rVV10 run on Ta₄W (space group I4/m, #87), (100) facet, thickness t = 7.3 Å finished: calculated bandgap energy = 0.00 eV
r²SCAN+rVV10 run on AlGaMgO₄ (space group Cm, #8), Pb on the Al site (PbAl) (6-fold site), sublattice concentration 1/8 finished: substitution energy E_sub = 7.69 eV
DFT (PBEsol) run on GaMoTa₂ (space group P4/mmm, #123) finished: electronic DOS in a window of about ±0.2 eV centered on the Fermi energy = 0.615 states/eV per atom, average vF = 3.819 10⁵ m/s, VRH shear modulus G = 89.29 GPa, VRH Young's modulus = 234.6 GPa, C11 = 293.9 GPa, C12 = 180.8 GPa
r2SCAN meta-GGA run on Ta3Mn3Co3Al2Ga (space group Imm2) finished: volume per atom = 12.8 Å³/atom
DFT (PBEsol) run on GdInPt₂, thin film exposing the (10-10) face, ≈8-Å-thick layer finished: electronic DOS in a window of about ±0.2 eV centered on the Fermi energy = 0.668 states/eV per atom, spin polarization ratio near the Fermi energy = -21.85 %, maximum atom-resolved spin moment = 6.923 μ_B
HSE06+D3(BJ) run on Cd₂NO₇Sn₄Zn₂ (space group P1, #1), large pair separation (remark: doubtful: it includes the strain energy of another functional's geometry) finished: pairwise interaction energy ΔE_int (positive = repulsive) = -0.027 eV
HSE06 hybrid DFT run on CaCoRuSi₂ (space group I-4m2, #119), (100) facet, thickness t = 12.0 Å finished: WF = 4.18 eV
DFT (PBEsol) run on Ag₂P₄Sr₃Zn₂ (space group P-3m1, #164), Si on the P site (SiP) (4-fold site), sublattice concentration 1/16 finished: substitution energy E_sub = 1.34 eV